Simulation summary

Na$_2$Pb(CO$_3$)$_2$ (R$\bar{3}$, No. 148) by r2SCAN shifted to the HSE06 gap -> onset of direct absorption at 1 per μm 4.91 eV, theoretical onset above band gap 0.18 eV, onset of direct absorption at 10 per μm 5.06 eV, direct absorption at 589 nm 0.00 per μm, efficiency of an ideal solar cell 0.5 μm thick by direct absorption 0.0 %
C$_{17}$H$_{19}$ClN$_2$S (Pc, No. 7) by r2SCAN+rVV10 shifted to the HSE06 gap -> onset of direct absorption at 1 per μm 5.15 eV, theoretical onset above band gap 0.06 eV, onset of direct absorption at 10 per μm 5.35 eV, direct absorption at 589 nm 0.00 per μm, efficiency of an ideal solar cell 0.5 μm thick by direct absorption 0.0 %
C$_{10}$H$_{20}$F$_2$N$_2$O$_2$Si$_2$ (P2$_1$/c, No. 14) by r2SCAN+rVV10 shifted to the HSE06 gap -> onset of direct absorption at 1 per μm 6.32 eV, theoretical onset above band gap 0.07 eV, onset of direct absorption at 10 per μm 6.34 eV, direct absorption at 589 nm 0.00 per μm, efficiency of an ideal solar cell 0.5 μm thick by direct absorption 0.0 %
TlPF6 (R-3) by r2SCAN shifted to the HSE06 gap -> onset of direct absorption at 1 per μm 7.42 eV, theoretical onset above band gap 0.06 eV, onset of direct absorption at 10 per μm 7.49 eV, direct absorption at 589 nm 0.00 per μm, efficiency of an ideal solar cell 0.5 μm thick by direct absorption 0.0 %
paraelectric lithium tantalate by r2SCAN shifted to the HSE06 gap -> onset of direct absorption at 1 per μm 4.94 eV, theoretical onset above band gap 0.12 eV, onset of direct absorption at 10 per μm 5.08 eV, direct absorption at 589 nm 0.00 per μm, efficiency of an ideal solar cell 0.5 μm thick by direct absorption 0.0 %
Li$_3$B$_7$O$_{12}$ (P$\bar{1}$, No. 2) by r2SCAN shifted to the HSE06 gap -> onset of direct absorption at 1 per μm 8.16 eV, theoretical onset above band gap 0.70 eV, onset of direct absorption at 10 per μm 9.03 eV, direct absorption at 589 nm 0.00 per μm, efficiency of an ideal solar cell 0.5 μm thick by direct absorption 0.0 %
CaLa$_2$O$_4$ (Pnma, No. 62) by r2SCAN shifted to the HSE06 gap -> onset of direct absorption at 1 per μm 5.06 eV, theoretical onset above band gap 0.54 eV, onset of direct absorption at 10 per μm 5.50 eV, direct absorption at 589 nm 0.00 per μm, efficiency of an ideal solar cell 0.5 μm thick by direct absorption 0.0 %
Ac$_2$MgZrO$_6$ (P2$_1$/c, No. 14) by r2SCAN shifted to the HSE06 gap -> onset of direct absorption at 1 per μm 6.28 eV, theoretical onset above band gap 0.14 eV, onset of direct absorption at 10 per μm 6.52 eV, direct absorption at 589 nm 0.00 per μm, efficiency of an ideal solar cell 0.5 μm thick by direct absorption 0.0 %
GdNiO2 (C2/m) by r2SCAN+U shifted to the HSE06 gap -> onset of direct absorption at 1 per μm 3.03 eV, theoretical onset above band gap 0.09 eV, onset of direct absorption at 10 per μm 3.06 eV, direct absorption at 589 nm 0.00 per μm, efficiency of an ideal solar cell 0.5 μm thick by direct absorption 4.1 %
BiReO$_4$(OH)$_2$ (P1, No. 1) by r2SCAN shifted to the HSE06 gap -> onset of direct absorption at 1 per μm 3.48 eV, theoretical onset above band gap 0.03 eV, onset of direct absorption at 10 per μm 3.73 eV, direct absorption at 589 nm 0.00 per μm, efficiency of an ideal solar cell 0.5 μm thick by direct absorption 1.3 %
CsYW$_2$O$_8$ (P$\bar{3}$m1, No. 164) by r2SCAN shifted to the HSE06 gap -> onset of direct absorption at 1 per μm 6.30 eV, theoretical onset above band gap 0.11 eV, onset of direct absorption at 10 per μm 6.52 eV, direct absorption at 589 nm 0.00 per μm, efficiency of an ideal solar cell 0.5 μm thick by direct absorption 0.0 %
AgPbFeF6 (P42nm) by r2SCAN+U shifted to the HSE06 gap -> onset of direct absorption at 1 per μm 3.69 eV, theoretical onset above band gap 0.00 eV, onset of direct absorption at 10 per μm 3.77 eV, direct absorption at 589 nm 0.00 per μm, efficiency of an ideal solar cell 0.5 μm thick by direct absorption 0.6 %
Na$_3$SmMn$_3$O$_3$(AsO$_4$)$_3$ (P6$_3$/m, No. 176) by r2SCAN+U shifted to the HSE06 gap (remark: 4f levels left out) -> onset of direct absorption at 1 per μm 3.22 eV, theoretical onset above band gap 0.16 eV, onset of direct absorption at 10 per μm 4.49 eV, direct absorption at 589 nm 0.00 per μm, efficiency of an ideal solar cell 0.5 μm thick by direct absorption 2.6 %
Na$_2$BaSrBr$_6$ (R3, No. 146) by r2SCAN+rVV10 shifted to the HSE06 gap -> onset of direct absorption at 1 per μm 5.72 eV, theoretical onset above band gap 0.08 eV, onset of direct absorption at 10 per μm 6.45 eV, direct absorption at 589 nm 0.00 per μm, efficiency of an ideal solar cell 0.5 μm thick by direct absorption 0.0 %
orthorhombic cesium lead trichloride (Pnma, No. 62) by r2SCAN+rVV10 shifted to the HSE06 gap -> onset of direct absorption at 1 per μm 3.21 eV, theoretical onset above band gap 0.08 eV, onset of direct absorption at 10 per μm 3.92 eV, direct absorption at 589 nm 0.00 per μm, efficiency of an ideal solar cell 0.5 μm thick by direct absorption 2.7 %
Mn1 O6 Sr2 W1 (C2/m) by r2SCAN+U shifted to the HSE06 gap -> onset of direct absorption at 1 per μm 3.24 eV, theoretical onset above band gap 0.22 eV, onset of direct absorption at 10 per μm 3.36 eV, direct absorption at 589 nm 0.00 per μm, efficiency of an ideal solar cell 0.5 μm thick by direct absorption 2.8 %
8H-cadmium(II) iodide (P3m1, No. 156) by r2SCAN+rVV10 shifted to the HSE06 gap -> onset of direct absorption at 1 per μm 3.67 eV, theoretical onset above band gap 0.44 eV, onset of direct absorption at 10 per μm 3.94 eV, direct absorption at 589 nm 0.00 per μm, efficiency of an ideal solar cell 0.5 μm thick by direct absorption 0.7 %
Sr$_4$HfTi$_3$O$_{12}$ (Cmmm, No. 65) by r2SCAN shifted to the HSE06 gap -> onset of direct absorption at 1 per μm 3.94 eV, theoretical onset above band gap 0.54 eV, onset of direct absorption at 10 per μm 4.32 eV, direct absorption at 589 nm 0.00 per μm, efficiency of an ideal solar cell 0.5 μm thick by direct absorption 0.2 %
queitite (Pb$_4$Zn$_2$Si$_3$O$_{11}$(SO$_4$)) by r2SCAN shifted to the HSE06 gap + SOC -> onset of direct absorption at 1 per μm 4.63 eV, theoretical onset above band gap 0.22 eV, onset of direct absorption at 10 per μm 5.03 eV, direct absorption at 589 nm 0.00 per μm, efficiency of an ideal solar cell 0.5 μm thick by direct absorption 0.0 %
KNpF$_6$ (P$\bar{3}$1c, No. 163) by r2SCAN shifted to the HSE06 gap -> onset of direct absorption at 1 per μm 6.53 eV, theoretical onset above band gap 2.96 eV, onset of direct absorption at 10 per μm 6.67 eV, direct absorption at 589 nm 0.00 per μm, efficiency of an ideal solar cell 0.5 μm thick by direct absorption 0.0 %
Mg$_{30}$MnVO$_{32}$ (P4/mmm, No. 123) by r2SCAN+U shifted to the HSE06 gap -> onset of direct absorption at 1 per μm 4.14 eV, theoretical onset above band gap 0.99 eV, onset of direct absorption at 10 per μm 4.18 eV, direct absorption at 589 nm 0.00 per μm, efficiency of an ideal solar cell 0.5 μm thick by direct absorption 0.0 %
V4OF11 (P1) by r2SCAN+U shifted to the HSE06 gap -> onset of direct absorption at 1 per μm 2.97 eV, theoretical onset above band gap 0.21 eV, onset of direct absorption at 10 per μm 3.21 eV, direct absorption at 589 nm 0.00 per μm, efficiency of an ideal solar cell 0.5 μm thick by direct absorption 5.2 %
C6H4N4S (Pbcn) by r2SCAN+rVV10 shifted to the HSE06 gap -> onset of direct absorption at 1 per μm 3.17 eV, theoretical onset above band gap 0.13 eV, onset of direct absorption at 10 per μm 3.43 eV, direct absorption at 589 nm 0.00 per μm, efficiency of an ideal solar cell 0.5 μm thick by direct absorption 3.2 %
C$_{10}$H$_{12}$N$_2$O$_8$S$_2$ (P$\bar{1}$, No. 2) by r2SCAN+rVV10 shifted to the HSE06 gap -> onset of direct absorption at 1 per μm 5.26 eV, theoretical onset above band gap 0.20 eV, onset of direct absorption at 10 per μm 5.60 eV, direct absorption at 589 nm 0.00 per μm, efficiency of an ideal solar cell 0.5 μm thick by direct absorption 0.0 %
Li$_2$MnSiS$_4$ (I$\bar{4}$, No. 82) by r2SCAN shifted to the HSE06 gap -> onset of direct absorption at 1 per μm 4.11 eV, theoretical onset above band gap 0.26 eV, onset of direct absorption at 10 per μm 4.46 eV, direct absorption at 589 nm 0.00 per μm, efficiency of an ideal solar cell 0.5 μm thick by direct absorption 0.0 %
SrMnInCl5 (C2/c) by r2SCAN+U+rVV10 shifted to the HSE06 gap -> onset of direct absorption at 1 per μm 4.65 eV, theoretical onset above band gap 0.07 eV, onset of direct absorption at 10 per μm 4.86 eV, direct absorption at 589 nm 0.00 per μm, efficiency of an ideal solar cell 0.5 μm thick by direct absorption 0.0 %
Na8CeO6 (R-3) by r2SCAN shifted to the HSE06 gap -> onset of direct absorption at 1 per μm 4.62 eV, theoretical onset above band gap 0.28 eV, onset of direct absorption at 10 per μm 4.69 eV, direct absorption at 589 nm 0.00 per μm, efficiency of an ideal solar cell 0.5 μm thick by direct absorption 0.0 %
NaPuSnBr$_6$ (P$\bar{3}$1c, No. 163) by r2SCAN+rVV10 shifted to the HSE06 gap -> onset of direct absorption at 1 per μm 3.07 eV, theoretical onset above band gap 0.29 eV, onset of direct absorption at 10 per μm 4.72 eV, direct absorption at 589 nm 0.00 per μm, efficiency of an ideal solar cell 0.5 μm thick by direct absorption 2.8 %
Ac(OH)Br$_2$ (P2$_1$/m, No. 11) by r2SCAN+rVV10 shifted to the HSE06 gap -> onset of direct absorption at 1 per μm 5.87 eV, theoretical onset above band gap 0.56 eV, onset of direct absorption at 10 per μm 6.51 eV, direct absorption at 589 nm 0.00 per μm, efficiency of an ideal solar cell 0.5 μm thick by direct absorption 0.0 %
TiO$_2$ (titania) (C2/m, No. 12) by r2SCAN shifted to the HSE06 gap -> onset of direct absorption at 1 per μm 4.12 eV, theoretical onset above band gap 0.32 eV, onset of direct absorption at 10 per μm 4.35 eV, direct absorption at 589 nm 0.00 per μm, efficiency of an ideal solar cell 0.5 μm thick by direct absorption 0.0 %
C$_5$H$_5$AgClN$_3$O$_3$ (P2$_1$2$_1$2, No. 18) by r2SCAN+rVV10 shifted to the HSE06 gap -> onset of direct absorption at 1 per μm 3.75 eV, theoretical onset above band gap 0.03 eV, onset of direct absorption at 10 per μm 4.14 eV, direct absorption at 589 nm 0.00 per μm, efficiency of an ideal solar cell 0.5 μm thick by direct absorption 0.3 %
Cs$_2$KGa$_3$F$_{12}$ (R$\bar{3}$m, No. 166) by r2SCAN shifted to the HSE06 gap -> onset of direct absorption at 1 per μm 8.26 eV, theoretical onset above band gap 0.17 eV, onset of direct absorption at 10 per μm 9.06 eV, direct absorption at 589 nm 0.00 per μm, efficiency of an ideal solar cell 0.5 μm thick by direct absorption 0.0 %